{"compound": "monoclinic (P21/c) Hf0.5Zr0.5O2 with Y on 6.25% of the cation sites and W on 3.12% of the cation sites", "system": "stress-free, one quasi-random Zr15Hf14Y2WO64 cell", "method": "DFT-HSE06", "remark": "not checked against measurements", "shortest pseudocubic lattice parameter [Å]": 5.153, "intermediate axis length of the pseudocubic unit cell [Å]": 5.193, "maximum pseudocubic lattice parameter [Å]": 5.329}
{"compound": "Sr-doped antipolar orthorhombic Pbca HfO2 with 3.12% Sr on the cation sites and 1.56% charge-compensating O vacancies on the O sites", "system": "clamped to the polar phase's (001) plane at +2% biaxial strain, in its own lowest orientation, one quasi-random Hf31SrO63 cell", "method": "DFT-PBEsol", "remark": "not checked against measurements", "shortest pseudocubic lattice parameter [Å]": 4.931, "intermediate axis length of the pseudocubic unit cell [Å]": 5.123, "maximum pseudocubic lattice parameter [Å]": 5.345}
{"compound": "co-substituted antipolar Pbca-Hf0.5Zr0.5O2 with La at a cation fraction of 6.25% and H at an anion fraction of 3.12%", "system": "stress-free, one quasi-random Hf15Zr15La2O62H2 cell", "method": "DFT (LDA)", "remark": "not checked against measurements", "shortest pseudocubic lattice parameter [Å]": 5.000, "intermediate axis length of the pseudocubic unit cell [Å]": 5.051, "maximum pseudocubic lattice parameter [Å]": 5.214}
{"compound": "La-doped antipolar orthorhombic Pbca ZrO2 with 6.25% La on the cation sites and 1.56% charge-compensating O vacancies on the O sites", "system": "clamped to the polar phase's (001) plane at -1% biaxial strain, in its own lowest orientation, one quasi-random Zr30La2O63 cell", "method": "DFT (LDA)", "remark": "not checked against measurements", "shortest pseudocubic lattice parameter [Å]": 4.991, "intermediate axis length of the pseudocubic unit cell [Å]": 5.102, "maximum pseudocubic lattice parameter [Å]": 5.187}
{"compound": "polar orthorhombic (Pca21) ZrO2 with Nd on 6.25% of the cation sites and compensating vacancies on 1.56% of the O sites", "system": "clamped to the polar phase's (001) plane at -2% biaxial strain, in its own lowest orientation, one quasi-random Zr30Nd2O63 cell", "method": "r2SCAN+rVV10", "remark": "not checked against measurements", "shortest pseudocubic lattice parameter [Å]": 4.982, "intermediate axis length of the pseudocubic unit cell [Å]": 5.189, "maximum pseudocubic lattice parameter [Å]": 5.316}
{"compound": "o-ZrO2 (Pca2₁, polar)", "system": "clamped to the polar phase's (011) plane at 0% biaxial strain, in its own lowest orientation", "method": "DFT-PBEsol", "remark": "not checked against measurements", "shortest pseudocubic lattice parameter [Å]": 5.050, "intermediate axis length of the pseudocubic unit cell [Å]": 5.070, "maximum pseudocubic lattice parameter [Å]": 5.257}
{"compound": "monoclinic (P21/c) ZrO2 with Ge on 3.12% of the cation sites and Ce on 3.12% of the cation sites", "system": "stress-free, one quasi-random Zr30GeCeO64 cell", "method": "DFT (LDA)", "remark": "not checked against measurements", "shortest pseudocubic lattice parameter [Å]": 5.095, "intermediate axis length of the pseudocubic unit cell [Å]": 5.162, "maximum pseudocubic lattice parameter [Å]": 5.273}
{"compound": "Ca-doped antipolar orthorhombic Pbca Hf0.75Zr0.25O2 with 3.12% Ca on the cation sites and 1.56% charge-compensating O vacancies on the O sites", "system": "stress-free, one quasi-random Hf23Zr8CaO63 cell", "method": "DFT-PBEsol", "remark": "not checked against measurements", "shortest pseudocubic lattice parameter [Å]": 5.003, "intermediate axis length of the pseudocubic unit cell [Å]": 5.074, "maximum pseudocubic lattice parameter [Å]": 5.232}